Calculated properties

We ran HSE on the (010) face of K<sub>2</sub>CuNbSe<sub>4</sub> in Fddd, no. 70 (16.7 Å thick) and found that its theoretical smallest direct gap is 2.170 eV. When W<sub>3</sub>Mo<sub>2</sub> in R-3m, no. 166 is calculated with WC, the density of states within about 0.2 eV of the Fermi energy is 0.497 states/eV per atom.